Simulation summary

1. Y4CaCdSe8 (F-43m): LDA (remark: doubtful: it includes the strain energy of another functional's geometry) excess enthalpy over a mechanical mixture of Fd-3m Y2CaSe4 and Fd-3m Y2CdSe4 2.914 meV atom⁻¹